r2SCAN+rVV10 with HSE06 band edges run on NbSeCl₃ (space group P2/c), F dopant on a Cl site, 4g site at (0.16, 0.18, 0.54), under growth conditions most favorable to the defect finished: formation energy with Fermi level in mid gap = 0.40 eV
r2SCAN with HSE06 band edges run on ErBi2O4Cl (space group P4/mmm), Mg on Er's site, in the growth that favours it most finished: formation energy with Fermi level in mid gap = 1.20 eV